Calculated properties

YCuS2 in P212121 by r2SCAN => energy separation between the two highest valence bands 0.00 eV
SbSBr in Pnma by r²SCAN+rVV10 => energy separation between the two highest valence bands 0.19 eV
RbAgYBr5 in C2/c by r²SCAN+rVV10 => energy separation between the two highest valence bands 0.12 eV
AgZnPS4 in Pna21 by r2SCAN => energy separation between the two highest valence bands 0.19 eV
RaMg(CO3)2 in R-3m by r2SCAN => energy separation between the two highest valence bands 0.14 eV
YCuOS in P21 by r2SCAN => energy separation between the two highest valence bands 0.00 eV
AlPO4 in P21 by r2SCAN => energy separation between the two highest valence bands 0.06 eV
Cs2PrNpO6 in Fm-3m by r2SCAN => energy separation between the two highest valence bands 0.00 eV
C16H20Cl2N4O4 in C2 by r²SCAN+rVV10 => energy separation between the two highest valence bands 0.01 eV
SrCa2S3 in P-3m1 by r2SCAN => energy separation between the two highest valence bands 0.00 eV
KTl2SbCl6 in R3 by r²SCAN+rVV10 => energy separation between the two highest valence bands 0.59 eV
NZP-type CaHf4(PO4)6 by r2SCAN => energy separation between the two highest valence bands 0.01 eV
Ag2AuNpO6 in C2/m by r2SCAN => energy separation between the two highest valence bands 0.39 eV
VHTeSe in R3m by r²SCAN+rVV10 => energy separation between the two highest valence bands 0.20 eV
Sr2AlGeP in P21/m by r²SCAN+rVV10 => energy separation between the two highest valence bands 0.45 eV
K2AuH3 in C2/c by r2SCAN => energy separation between the two highest valence bands 0.00 eV